HSE06 hybrid DFT run on Ba2H2AtCl (space group P4mm, tetragonal) (remark: doubtful: it includes the strain energy of another functional's geometry) finished: mixing enthalpy with respect to P4/nmm BaHAt and P4/nmm BaHCl = 21.70 meV/atom